DFT results

DFT (PBEsol) run on CeNiB4 (I4/mmm, No. 139), V_B^{0} defect (4-fold site), 24 atoms/cell finished: density of states within about 0.4 eV of the Fermi energy = 0.966 states/eV per atom
BEEF-vdW run on NbSn3S8 (P3m1), Sb substituting for S (site 3 of 8), 1 in 24 finished: density of states within about 0.4 eV of the Fermi energy = 0.314 states/eV per atom
WC run on KLaFe2O6 (P4/mmm, No. 123), V_K^{0} defect, 40 atoms/cell finished: density of states within about 0.4 eV of the Fermi energy = 0.307 states/eV per atom, spin polarization P close to the Fermi level = -26.07 %, total spin magnetic moment of the cell = 27.89 Bohr magnetons, highest spin magnetic moment among all atomic sites = 2.826 Bohr magnetons
HSE06 hybrid DFT run on Ti3AlC (Pm-3m, No. 221), Ge_C defect, 1 out of 8 finished: density of states within about 0.4 eV of the Fermi energy = 0.494 states/eV per atom